1. Ga3Ni2Mn(110) (P4/mmm), film thickness 7.7 Å: PBEsol+DMFT largest persistent d-electron local moment in the paramagnet 3.499 μ_B, instantaneous d-shell moment (maximum over sites) 3.650 μ_B
2. MoTiSi (Pnma): PBEsol+DMFT largest persistent d-electron local moment in the paramagnet 0.066 μ_B, instantaneous d-shell moment (maximum over sites) 1.726 μ_B, quasiparticle mass enhancement 1/Z 1.130
3. PdMnS2(11-20) (R-3m), film thickness 9.3 Å: PBEsol+DMFT largest persistent d-electron local moment in the paramagnet 3.886 μ_B, instantaneous d-shell moment (maximum over sites) 4.011 μ_B
4. Al2PtCo2IrTi2 (P-4m2): PBEsol+DMFT largest persistent d-electron local moment in the paramagnet 0.918 μ_B, instantaneous d-shell moment (maximum over sites) 1.571 μ_B
5. Ni2SrSi2N(100) (I4/mmm), film thickness 3.8 Å: PBEsol+DMFT largest persistent d-electron local moment in the paramagnet 0.044 μ_B, instantaneous d-shell moment (maximum over sites) 0.945 μ_B, quasiparticle mass enhancement 1/Z 1.109
6. MnBi2PdO6 (R3), Fe atom occupying a Mn lattice site (FeMn), substituted fraction x = 1/4: PBEsol+DMFT (remark: not the ground state) largest persistent d-electron local moment in the paramagnet 4.390 μ_B, instantaneous d-shell moment (maximum over sites) 4.468 μ_B
7. NiAsS (Pca21): PBEsol+DMFT largest persistent d-electron local moment in the paramagnet 0.147 μ_B, instantaneous d-shell moment (maximum over sites) 1.061 μ_B, quasiparticle mass enhancement 1/Z 1.274
8. Mn3RhSe8 (P-3m1): PBEsol+DMFT largest persistent d-electron local moment in the paramagnet 3.107 μ_B, instantaneous d-shell moment (maximum over sites) 3.351 μ_B